- 3R-AgInO2: vdW-DF2 formation enthalpy -1.24 eV per atom
- trigonal MnBr2 (P-3m1): r2SCAN+U+rVV10 μ_spin(Mn) 4.57 μ_B [expt.: ordered moment 5 μB (CdI2 type, for Mn)]
- antifluorite Mg2Ge (Fm-3m): DFT (r2SCAN) (remark: of the electrons alone, at long wavelengths) refractive index (RI) 3.55 [expt.: refractive index 3.73]
- tetragonal PbTiO3, geometry optimized with r2SCAN: r2SCAN with independent particles and HSE06's gap, where absorption reaches 1 per μm (remark: by direct transitions alone, 0.97 eV above the indirect gap) calculated opt. band gap 4.03 eV